P2 Zn3 (#164) was studied in DFT-LDA, where its density of states within about 0.2 eV of the Fermi level equals 0.214 states/eV per atom.

Al1 Ga2 Sb3 (#156) was studied in GGA-PBE, where its volume equals 30.0 Å³ per atom.

C1 Mo1 N1 Ta1 (#160) was studied in GGA-PBEsol, where its density of states within about 0.2 eV of the Fermi level equals 0.350 states/eV per atom and its mean Fermi velocity equals 5.765 10⁵ m/s.

Within DFT-LDA, Cr1 Cu1 Te2 (#115) (uniaxial strain ∥ [100]: +2%, transverse dimensions constant) is found to have a calculated band gap of 0.00 eV.

Within r2SCAN+rVV10, Bi2 S1 Te2 (#160) (remark: doubtful: it includes the strain energy of another functional's geometry) is found to have a formation energy of -0.30 eV per atom.

Within GGA-PBE, Hf3 N8 Si3 (#174) is found to have a mean electron effective mass of 0.43 electron masses.

Within GGA-PBEsol, Ag1 O2 Sc1 (#141) is found to have a density of 6.248 g/cm³, a mean distance to the nearest neighbour of 2.127 Å, a lattice constant a of 4.379 Å, a lattice constant c of 10.24 Å and a mean distance from the Ag site to its 4 nearest neighbours of 2.240 Å.

Within PBE+D3(BJ), Au1 H1 O1 (#39) (-1.6% (100) biaxial strain) (remark: doubtful: the gap is so narrow that the bands may be inverted) is found to have a hole mass (harmonic mean over directions) of 0.464 m_e.

A sheet of Bi1 S4 Sb1 Sn1 was studied in GGA-PBE (remark: doubtful), where its electron affinity equals 5.19 eV.

Within PET-OMAD-S (machine-learned potential), Ba1 Cl1 H1 (#194) (lattice fixed to that of SrHCl) (remark: without LO-TO splitting) is found to have a highest zone-center phonon frequency of 1188 cm⁻¹.

Within r²SCAN, Al1 O4 Ta1 (#119) (remark: doubtful: it includes the strain energy of another functional's geometry) is found to have a formation energy of -3.16 eV per atom.

Er2EuMn9 (R-3m) was studied in PBE+U, where its volume equals 16.0 Å³ per atom.